At the LAK with a full core hole on r²SCAN geometries level, an O atom (neighbours Ga at 1.81 Å (which has 4 O), Ga at 1.96 Å (5 O), Ga at 1.98 Å (5 O)) in indium gallium oxide (amorphous, 1 In per 5 Ga) (no defects, quench #2, broadening = 1 eV, energy calibrated to expt. ZnO peak) (remark: not checked against measurements; a learned potential made the glass) shows an O K-edge absorption cross section at the 1st of 4 peaks of 0.89 Mb, an absolute height of the 2nd of 4 peaks in the oxygen K-edge absorption spectrum of 0.59 Mb, a photoabsorption cross-section σ at the 3rd of 4 O K-edge peaks of 0.83 Mb and an O K-edge XAS intensity at the top of peak 4 of 4 (as a cross section) of 0.89 Mb. According to r²SCAN with HSE06 band edges, Ba on the Zn site (Ba_Zn) in sphalerite (ZnS) has a zero-phonon transition energy for electron capture by the q = +1 defect of 3.03 eV, a reorganisation energy λ for electron capture by a centre of charge +1 of 0.48 eV, a ⟨ħω⟩ (e⁻ capture, initial q = +1) of 25 meV, a lower limit on the Huang–Rhys factor for electron capture by a center of charge +1 of 19.3, a classical CC-diagram barrier to nonradiative electron trapping by a defect of charge +1 of 3.37 eV and a free-to-bound emission linewidth at 300 K (electron capture in charge state +1) of 0.39 eV. According to scalar-relativistic r²SCAN, a pair of neutral Os and Hg atoms in vacuum (spin treatment: unrestricted, state: lowest found) has a ⟨S²⟩ at 1.6 Å of 2.09, a ⟨S²⟩ at 1.8 Å of 2.04, a ⟨S²⟩ at 2 Å of 6.04, a ⟨S²⟩ at 2.2 Å of 6.04, a ⟨S²⟩ at 2.4 Å of 6.04 and a ⟨S²⟩ at 2.6 Å of 6.03. At the optB88-vdW//rev-vdW-DF2 level, the reaction SiCl4* → SiCl3* + Cl* on Si-terminated PtSi(011) (axes b < a < c) precovered with 3.8 CH3 per nm² (simulation cell of 1.58 nm² in the surface plane) (remark: the same calculation in rev-vdW-DF2 missed its lab check on clean surfaces' barriers; the saddle is mainly another motion than the bond's breaking; it binds differently on the clean surface) shows a transition-state energy relative to that on the clean surface, both referenced to the gas phase of -0.19 eV. At the harmonic transition-state theory on rev-vdW-DF2 level, the reaction Ru(cymene)(chd)* → Ru(chd)* + cymene* on Ru(10-15) precovered with 0.6 cymene per nm² (1.69 nm² cell, chd: 1,3-cyclohexadiene, cymene: p-cymene) (remark: this method missed its lab check on clean surfaces' barriers; an adsorbate's ring lies on the surface, and has nearly left its metal; it may split as it lands; the barrier may be far too high, as the path may not begin at the reactant's lowest pose; the search may have missed a lower arrangement of the layer; may be too fast, as any rise to the separated fragments isn't counted) shows a lg(k_fwd/s⁻¹) at 200 °C of 4.4, a lg(k_fwd/s⁻¹) at 300 °C of 5.8 and a lg(k_fwd/s⁻¹) at 400 °C of 6.8. At the DFT (r2SCAN) level, an O atom (bonded to 1 Ga and 2 Zn; 3.85 Å from the defect) at an O vacancy with one H 4.2 Å away (charge -1; as H on metal; the missing O was bonded to 1 Ga and 3 Zn; the metals nearest to the vacant site are Zn at 1.4 Å, Zn at 1.4 Å, Zn at 1.6 Å, Zn at 3.4 Å and Zn at 3.4 Å) in amorphous In-Ga-Zn oxide (In:Ga:Zn = 1:3:6) (remark: such values missed their lab check; a learned potential made the glass; metals trap two of the electrons, and in HSE06 such forms are almost never as stable as charge +1) shows a NQCC C_Q for ¹⁷O of 5.59 MHz and an electric field gradient asymmetry parameter of 0.18. According to harmonic transition-state theory on RPBE//rev-vdW-DF2, the reaction AlH3(N(CH3)3)* → AlH2(N(CH3)3)* + H* on Ir(111) precovered with 1.9 hfac per nm² (1.61 nm² cell, hfac: hexafluoroacetylacetonate) (remark: may be too fast, as any rise to the separated fragments isn't counted) has a log10 of the reactive sticking probability at 300 °C, assuming no blocking by the layer of 0.0. According to LAK on r²SCAN geometries, a Ga atom (bonded to 4 O at 1.82 to 1.87 Å) in amorphous In-Ga-Zn oxide (In:Ga:Zn = 1:4:1) (defect-free, quenched sample 7) (remark: such values missed their lab check; a learned potential made the glass) has a ⁷¹Ga quadrupolar coupling constant C_Q of -4.3 MHz. According to r²SCAN+rVV10 with HSE06 band edges, an interstitial Li atom (Liᵢ) in orthorhombic GeSe (best-case growth conditions for incorporation, μ_Li = -2.04 eV with the elemental standard state as zero) (remark: a lower state may be missing; not checked against measurements) has a defect formation energy at the valence band maximum (q = +1) of 0.62 eV and a formation energy with the Fermi level at midgap of 1.30 eV. At the r²SCAN+rVV10 on rescaled r²SCAN geometries level, P trapped at a vacancy of Ti in TiC [Fm-3m] (P next to 4 C, host C displaced off the lattice sites, including the vacancy's formation, P taken from P2 gas, removed Ti referred to the pure element) (remark: not checked against measurements) shows a heat of solution without zero-point correction of 4.10 eV and a solution energy with zero-point vibrational energy (ZPVE) evaluated at the r2SCAN level of 4.16 eV. At the PBEsol on r²SCAN geometries level, Ag migration by the interstitial mechanism in VN [P-6m2] (remark: not checked against measurements; a lower path may be missing) shows a barrier to long-range 3D migration of 1.44 eV, a dissolution energy of Ag at the rate-limiting saddle point (reference: bulk silver) of 16.60 eV and a direct interstitial hopping barrier (no intermediate substitutional configuration) of 1.46 eV. According to r²SCAN+rVV10, the band of the rock of CH3 bonded to Si (the highest in wavenumber of 3 such; 3 modes per cell) at the reacting site after the step SiMe3(NMe2) → SiMe3* + NMe2* on Mo(110), with half a layer of O in threefold hollows (2×1) (1.1 nm² cell) (remark: not checked against measurements; the product may have lower forms) has a per-cell infrared absorption intensity for light polarized normal to the surface of 64 km/mol. At the r²SCAN ΔSCF level, a Ga atom (neighbours O at 1.83, 1.84 and 1.85 Å; H at 1.62 Å; nearest metal Ga at 3.19 Å; 1.62 Å from the defect) at an O vacancy holding one H (charge +1; as H on metal; the missing O was bonded to 2 In and 2 Ga; nearest metals Ga at 1.9 Å, In at 2.3 Å, Ga at 2.5 Å, In at 2.8 Å and Ga at 3.6 Å) in amorphous multicomponent oxide with In, Ga and Zn cations in a mole ratio of 2:3:1 (remark: not checked against measurements; a learned potential made the glass; without the cell's charged background, about 0.2 eV higher per unit of positive charge) shows a Ga 2p binding energy relative to the average for gallium in the defect-free film of -0.21 eV. At the hybrid DFT (HSE06) level, Au on the Si site (Au_Si) in alpha-quartz SiO₂ (lowest-energy configuration for each charge state) (remark: depends on the cell's size; not checked against measurements) shows a relaxation volume ΔV_rel of the 0 charge state of 28.5 Å^3. According to HSE06-D3(BJ)//r²SCAN+rVV10, the etch step *Ga + *SbH2 + HBr(g) → *Ga-Br + SbH3(g) (HBr turning SbH2 into SbH3; once the site has reacted with 2 HBr) on bare GaSb(110) (1.58 nm² cell) (remark: its k-points omit Γ, so the gap may be too wide; the saddle covers only a later part of the step) has a theoretical thin-slab energy gap at the reaction saddle point, taking surface states into account of 1.62 eV. According to harmonic transition-state theory on rev-vdW-DF2, Al(Me-amd)(C₂H₅)* → Al(C₂H₅)* + Me-amd* on Al/Ru-terminated RuAl(110) (Me-amd: N,N'-dimethylacetamidinate) (remark: this method missed its lab check on barriers) has a lg(k_fwd/s⁻¹) at 200 °C of 7.7, a lg(k_fwd/s⁻¹) at 300 °C of 8.3, a lg(k_fwd/s⁻¹) at 400 °C of 8.7 and a log10 of the reverse reaction rate per site in s⁻¹ at unit coverages and 300 °C of 8.4. According to HSE06-D3(BJ)//r²SCAN+rVV10, the reaction Cl(g) + H* → HCl(g) (abstraction by a radical) at a surface Si atom on 2×1 reconstructed (001) surface of 3C-SiC covered with H (1.52 nm² slab cell) (remark: not checked against measurements; an electron probably moves on adsorption; the surface has already gained unpaired spins) has an E_ads before reaction (negative = bound) of -1.29 eV. According to r²SCAN+rVV10, layered hexagonal (held flat) Al0.75Sc0.25N with C on 4.17% of the anion sites and O on 4.17% of the anion sites (stress-free, one quasi-random Al36Sc12C2N44O2 cell) has a crystal volume per cation-sublattice site of 21.33 Å^3 and a c/a ratio of 1.270. According to CCSD(T)//ωB97X-D3(BJ), the gas-phase dissociative ionization e⁻ + Ir(dmae) → Ir + dmae⁺ (rearranged) + 2 e⁻ (dmae: 2-dimethylaminoethoxo) (remark: not checked against measurements) has a thermodynamic threshold energy at 0 K of 8.26 eV. At the rev-vdW-DF2 level, Hf(NH)F₂ on the mixed hafnium/nitrogen-terminated HfN (100) surface (remark: this method missed its lab check) shows a formation energy relative to Hf(s), HF(g), NH₃(g) and H₂(g) of -5.73 eV. At the PBEsol on HSE06 geometries level, the N-Ti pair (N_O–Ti_Hf) in monoclinic HfO₂ (charge 0, spin 1/2, on the O site with 3 Hf at a mean 2.08 Å, about C1 symmetry, nucleus: O with 1 Ti at 1.87 Å and 2 Hf at 2.12 to 2.19 Å, 2.65 Å from the atom with the most spin) (remark: this charge is never the stable one) shows a ¹⁷O Fermi contact term of -10.4 MHz, a uniaxial hyperfine constant b of the oxygen-17 nucleus (A∥ = a + 2b) of -12.1 MHz, an e²qQ/h for ¹⁷O of -1.20 MHz and a ∫(ρ↑ − ρ↓) dV over the atom's Voronoi cell of 0.078 electrons. At the PBE0-D3(BJ) on r²SCAN+rVV10 geometries level, the reaction P-O + HBr → P-Br + H-O of one molecule with one P-O bond in amorphous phosphosilicate with a 1:8 phosphorus-to-silicon atom ratio (represented by Si₃₂P₄O₇₄) (attack on P in one PO4 unit, breaking a representative 1.54 Å bond to the O that bridges 1 P and 1 Si at 157°) (remark: not checked against measurements; the glass is a bond-switching model) shows an insertion energy of the intact molecule from the gas phase to a site beside the bond in the empty glass of -0.43 eV. At the DFT (r2SCAN) level, substitutional N on the Si site with added H near the Si₃N₄/Si(001) interface (located in Si, interface 1 at a distance of 4.3 Å) (remark: one site in one model; the passivant doesn't stay bonded at the defect; not checked against measurements) shows a defect binding energy (positive if binding is favorable) relative to H_i placed 8.5 Å inside the Si, with the Fermi energy at the VBM of Si of 0.85 eV, a binding energy EB (reference: H interstitial 8.5 Å into the Si, EF = (EC + EV)/2 in Si, positive means bound) of 1.60 eV and a H binding energy referenced to an interstitial site 8.5 Å inside the Si (Fermi energy at the CBM of Si, positive if favorable) of 1.99 eV. According to r²SCAN+rVV10, a polar o-phase (Pca21) Hf₀.₅Zr₀.₅O₂ (101) film with 12 layers of metal ions and vacuum on both sides (c-axis polarization, plane-by-plane Hf/Zr alternation, 1×2 surface supercell, 1 extra O²⁻ on the positive surface and as many missing from the negative surface per 74 Å²) (remark: not checked against measurements) has a relaxation of the metal-layer spacing d_8,9 compared with the bulk crystal (first layer on the positive side of the polarization) of 0.4 %. At the RPBE at r²SCAN's lattice level, the Mg-O pair (Mg_Si–Oᵢ) in 4H-SiC [P6₃mc, hexagonal] (polytype 4H, total charge Q = +1, local symmetry Cs) shows an oxygen–carbon bond distance in the defect center of 1.330 Å. According to HSE06 on r²SCAN geometries, an O atom (bonded to 3 In; to 4 In without the defect; 3.04 Å from the defect) at interstitial H (charge -1; as a hydroxyl; nearest metals In at 2.6 Å, In at 2.7 Å, In at 2.7 Å, In at 2.7 Å and In at 2.9 Å) in amorphous In₂O₃ (a-In₂O₃) (remark: such values missed their lab check; a learned potential made the glass; it may ionize in a larger cell; metals trap two of the electrons, and in HSE06 such forms are almost never as stable as charge +1) has a NQCC C_Q for ¹⁷O of 5.21 MHz. According to DFT (r2SCAN), Zn-substituted SiGe (F-43m, Si-site dopant fraction 6.25%, dopant concentration 1.5×10²¹ cm⁻³) (ordered alloy, periodically repeated neutral dopants, lattice constants fixed at the undoped r2SCAN values, no SOC) (remark: not checked against measurements) has an energy shift upon doping of the lowest component of the split valence band maximum of -0.813 eV, a spectral weight of the lowest sublevel of the split valence band edge of 15 %, a doping-induced shift of the second-lowest sublevel of the split valence band edge of 0.395 eV and a Bloch spectral weight of the second level of the split VBM in order of increasing energy of 82 %. According to ωB97M-V/C-PCM//B3LYP-D4 with no outer waters and a literature proton hydration energy, the protolytic equilibrium [TiO(H₃SiO₄)₂(H₂O)₃] ⇌ [Ti(H₃SiO₄)₂(OH)₃(H₂O)]⁻ + H⁺ in aqueous medium (ligand, in any protonation state: silicate) (remark: the same calculation in ωB97M-V/SMD missed its lab check) has a pK_a at 25 °C of 2.3. At the r²SCAN+rVV10 level, the band of the antisymmetric deformation of SiH3 bonded to O (mixed with the bend of OH bonded to Ga and In; the higher in wavenumber of 2 such; one mode per cell) at the reacting site after the step O-H* + SiH3(NiPr2) → O-SiH3* + HNiPr2 on amorphous InGaZnO₄ with a surface OH density of 6.9 nm⁻² (lateral cell size 1.2 nm²) (remark: not checked against measurements; one small patch, and a learned potential made the glass; the product may have lower forms) shows a per-cell infrared absorption intensity for light polarized normal to the surface of 7.2 km/mol. According to r²SCAN with semicore states, a Ga atom (bonded to 4 O at 1.79 to 1.89 Å) in amorphous multicomponent oxide with In, Ga and Zn cations in a mole ratio of 2:1:3 (no defects, quench #7) (remark: such values missed their lab check; a learned potential made the glass) has a ⁷¹Ga quadrupolar coupling constant C_Q of 18.7 MHz. According to DD-PBE0 on HSE06 geometries, the Be-vacancy pair (Be_Ga–V_As) in GaAs (charge +1, spin 1/2, about Cs symmetry, nucleus: As with 4 Ga at 2.45 to 2.47 Å, 2.46 Å from the atom with the most spin, mean of 2 alike) (remark: this charge is never the stable one) has an eQV_zz/h at the ⁷⁵As nucleus of 29.2 MHz and a ∫(ρ↑ − ρ↓) dV over the atom's Voronoi cell of 0.039 electrons. According to a mean-field microkinetic model on r²SCAN+rVV10//rev-vdW-DF2 (worse than guessing on published processes), thermal ALD of NiSi on Ni/Si-terminated NiSi(010) (axes b < a < c) from Ni(CH2CHCH2)Cp, then SiHCl3, then H2 (doses: 10 Pa for 2 s then 100 Pa for 10 s then 100 Pa for 10 s, with 5 s purges) (remark: this model missed its lab check; growth from the precursor alone may be false; the precursor already loosens a ligand as it lands; the model has no sink for the precursor's carbon, so any that stays limits growth; some by-products' volatility is assumed; saturation is unsure, as dense layers rebuild the surface; no growth of NiSi, with solid C favoured; that may be false, as this functional puts deposition too far uphill; a gap in growth may be false, as a full layer can jam in the model) has a net number of Ni atoms deposited per unit area per cycle at 200 °C of 0.033 atoms/nm², a net number of Si atoms deposited per unit area per cycle at 200 °C of 0.016 atoms/nm², a net number of Ni atoms deposited per unit area per cycle at 400 °C of -0.018 atoms/nm² and a net number of Si atoms deposited per unit area per cycle at 400 °C of -0.018 atoms/nm².